Compound & Symmetry & Functional & Ratio of absorption cross-section to particle volume for a small sphere suspended in water at wavelengths of 400 to 700 nm [μm²/μm³] & Ratio of absorption cross-section to particle volume for a small sphere suspended in water at wavelengths of 700 to 1350 nm [μm²/μm³] \\
\hline
half-Heusler MnNiAs & - & r2SCAN & 12 & 11 \\
tetragonal Ca$_{2}$Cu$_{3}$ZnSi$_{4}$ & P$\bar{4}$m2, #115 & r2SCAN & 16 & 9.0 \\
hexagonal SmRhIn & P$\bar{6}$2m, #189 & r2SCAN & 15 & 6.6 \\
La8Sb4AsTe3 & R-3m & r²SCAN+rVV10 & 10 & 10 \\
hexagonal Ca$_{3}$In$_{5}$Br$_{12}$ & P$\bar{6}$2m, #189 & r²SCAN+rVV10 & 1.7 & 1.2 \\
cubic Mn$_{2}$Pt$_{2}$O$_{7}$ & Fd$\bar{3}$m, #227 & r²SCAN+U & 6.9 & 12 \\
SrMgPd & P4/nmm & r2SCAN & 33 & 4.0 \\
SrPt3P & P4mm & r2SCAN & 19 & 5.0 \\
monoclinic Sr$_{2}$Pt$_{6}$GeAs & C2/m, #12 & r2SCAN & 17 & 5.8 \\
monoclinic TaPd$_{2}$Te$_{3}$ & P2$_{1}$/m, #11 & r²SCAN+rVV10 & 12 & 5.4 \\
tetragonal CuAu$_{4}$Al$_{3}$ & I4/mmm, #139 & r2SCAN & 12 & 3.1 \\
trigonal YAl$_{2}$Ge$_{2}$ & P$\bar{3}$m1, #164 & r2SCAN & 11 & 7.9 \\
cubic Ca$_{12}$MgCu$_{6}$ & Im$\bar{3}$, #204 & r2SCAN & 51 & 5.7 \\
rhombohedral ZrAgZn$_{17}$ & R3m, #160 & r2SCAN & 8.5 & 3.1 \\
tetragonal MnCuAl$_{2}$ & P4/mmm, #123 & r2SCAN & 13 & 4.5 \\
LaP & P63/mmc & r²SCAN+rVV10 & 8.8 & 4.9 \\
YMgPt2Ga2 & P-3m1 & r2SCAN & 26 & 5.5 \\
Sc4MgAl3 & P4/mmm & r2SCAN & 16 & 3.2 \\
cubic TiCuAuZn & F$\bar{4}$3m, #216 & r2SCAN & 15 & 6.0 \\
orthorhombic CaIn$_{2}$ & Imma, #74 & r2SCAN & 12 & 4.5 \\
monoclinic TiAsSe$_{4}$ & C2/m, #12 & r²SCAN+rVV10 & 12 & 5.9 \\
orthorhombic BaPdIn$_{2}$ & Cmcm, #63 & r2SCAN & 22 & 6.9 \\
hexagonal Sr$_{3}$Zn$_{2}$Al$_{4}$ & P$\bar{6}$m2, #187 & r2SCAN & 27 & 6.5 \\
trigonal K$_{6}$HgO$_{2}$ & P$\bar{3}$1m, #162 & r²SCAN+rVV10 & 20 & 23 \\